Calculated properties

Crystal & Space group & System & Functional & Remark & Result \\
\hline
monoclinic Sr$_4$ZnCdO$_6$ & C2/m, no. 12 & - & mBEEF & - & electron band mass 0.42 m0 \\
B19 MoRh(001) surface & Pmma, no. 51 & 9.6 Å film & r2SCAN meta-GGA & - & electronic density of states near the Fermi level (within about 0.2 eV) 1.014 states/eV per atom \\
tetragonal Sr$_4$In$_2$N & I4$_1$/amd, no. 141 & - & r²SCAN+SOC & - & electronic density of states near the Fermi level (within about 0.4 eV) 0.423 states/eV per atom \\
monoclinic VHf$_2$NbC$_4$(010) surface & C2/m, no. 12 & 7.9 Å film & DFT (PBEsol) & - & surface energy σ 3.39 J/m^2 \\
hexagonal TaSn$_2$(11-20) surface & P6$_2$22, no. 180 & 8.9 Å film & r2SCAN meta-GGA & - & average nearest-neighbour interatomic distance 2.825 Å; slab thickness between the outermost nuclei 8.437 Å; shortest nearest-neighbor distance 2.743 Å \\
hexagonal CaPtP & P6$_3$/mmc, no. 194 & - & mBEEF & - & electronic density of states near the Fermi level (within about 0.2 eV) 0.467 states/eV per atom \\
hexagonal TiCo$_6$P$_4$ & P-6m2, no. 187 & S-on-P substitution (SP) (6-fold site), 1 in 12 & HSE06 hybrid DFT & - & energy of substitution 0.96 eV \\
CdSnSCl2 & Cmcm & sheet, 2 layers & DFT-LDA & - & VBM depth below vacuum 5.88 eV \\
CaZn & R-3m & (11-20) surface, 6.5 Å film & HSEsol & - & electronic density of states near the Fermi level (within about 0.2 eV) 0.671 states/eV per atom \\
Mn3Fe4 & C2/m & (100) surface, 8.0 Å film & HSE06 hybrid DFT & - & magnetic moment per atom 3.24 μB/atom \\
orthorhombic Ta$_2$TiC$_3$ & Pmmm, no. 47 & - & MS-PBEl & - & electronic density of states near the Fermi level (within about 0.4 eV) 0.301 states/eV per atom \\
L10 TiAl & - & Rh-on-Ti substitution (RhTi), 1 in 16 & r2SCAN meta-GGA & - & electronic density of states near the Fermi level (within about 0.4 eV) 0.802 states/eV per atom \\
monoclinic Pt$_4$SSe$_4$Te$_3$ & Pm, no. 6 & - & r²SCAN+D3(BJ) & - & cell volume per atom 21.9 Å³ per atom \\
Fe5Sn3 & Cmmm & - & DFT (PBEsol) & - & magnetic moment per atom 1.17 μB/atom \\
rhombohedral Y$_3$AlO & R-3m, no. 166 & - & AM05 & - & electronic density of states near the Fermi level (within about 0.4 eV) 0.581 states/eV per atom \\
L12 ScRh$_3$(111) surface & - & 9.0 Å film & r²SCAN+SOC & - & electronic density of states near the Fermi level (within about 0.2 eV) 0.846 states/eV per atom \\
hexagonal VSn$_2$(0001) surface & P6$_2$22, no. 180 & 4.9 Å film & DFT (PBEsol) & - & average nearest-neighbour interatomic distance 2.827 Å; slab thickness between the outermost nuclei 2.707 Å; shortest nearest-neighbor distance 2.827 Å \\
tetragonal LaPtGa$_3$(100) surface & I4mm, no. 107 & 4.3 Å film & r²SCAN+SOC & - & vacuum work function 4.11 eV \\
tetragonal W$_4$GeSi$_7$ & P4mm, no. 99 & Ga-on-Si substitution (GaSi) (site 4 of 5), 1 in 28 & r²SCAN+SOC & - & electronic density of states near the Fermi level (within about 0.4 eV) 0.161 states/eV per atom \\
orthorhombic TiV$_2$Mn(100) surface & Immm, no. 71 & 5.8 Å film & DFT (PBEsol) & - & average nearest-neighbour interatomic distance 2.461 Å; slab thickness between the outermost nuclei 4.410 Å; shortest nearest-neighbor distance 2.402 Å \\
cubic NaCaCrH$_6$ & F-43m, no. 216 & Zn-on-Cr substitution (ZnCr), 1 in 4 & WC & - & net magnetic moment of the simulation cell (spin only) 10 μB; maximum atom-resolved spin moment 2.580 μB \\
Nb3V3Pt2 & R32 & - & DFT (PBEsol) & - & elastic constant C$_{33}$ 316.5 GPa; elastic constant C$_{44}$ 112.0 GPa; Poisson's ratio from the Hill-averaged bulk and shear moduli 0.322; v$_L$ (polycrystal) 5.583 km s⁻¹; v$_t$ (polycrystal) 2.862 km s⁻¹; θ$_D$^el 385.1 K \\
tetragonal CuAsO$_4$ & I-4, no. 82 & - & DD-RSH-CAM & - & calculated gap between the highest occupied and lowest unoccupied levels 3.575 eV \\
monoclinic FeNb$_2$O$_6$(010) surface & C2/m, no. 12 & 3.7 Å film & HSE06 hybrid DFT & - & surface energy σ 0.67 J/m^2 \\
tetragonal VOF(001) surface & P4$_1$2$_1$2, no. 92 & 9.1 Å film & HSE06 hybrid DFT & - & maximum atom-resolved spin moment 1.648 μB \\
ZnGa4As4S & R3m & - & DFT (PBEsol) & - & elastic constant C$_{13}$ 34.11 GPa; elastic constant C$_{33}$ 141.5 GPa; elastic constant C$_{44}$ 35.98 GPa; Poisson's ratio from the Hill-averaged bulk and shear moduli 0.253; v$_L$ (polycrystal) 4.958 km s⁻¹; v$_t$ (polycrystal) 2.851 km s⁻¹ \\
NbSe4 & P4/mcc & (100) surface, 11.8 Å film & HSE06 hybrid DFT & - & calculated band-gap energy 0.00 eV \\
orthorhombic BaAl$_2$S$_2$Se$_2$ & Cccm, no. 66 & As-on-Se substitution (AsSe), 6.25% As & DFT (PBEsol) & - & net magnetic moment of the simulation cell (spin only) 1 μB; maximum atom-resolved spin moment 0.388 μB \\
triclinic BiIn$_3$Sb$_2$Te$_9$ & P1, no. 1 & - & rVV10 & - & electronic density of states near the Fermi level (within about 0.4 eV) 0.311 states/eV per atom \\
trigonal Zr$_6$CuGa$_2$ & P31m, no. 157 & Sn-on-Ga substitution (SnGa), 1 in 12 & optPBE-vdW & doubtful: it includes the strain energy of another functional's geometry & energy of substitution -0.06 eV \\
LaYSc2O6 & Pmn21 & - & DFT (PBEsol) & doubtful & hole eff. mass (directional harmonic avg.) 1.033 m0 \\
Cs3Ag2Cl3I2 & I4/mmm & - & r2SCAN meta-GGA & - & hole eff. mass (directional harmonic avg.) 0.603 m0 \\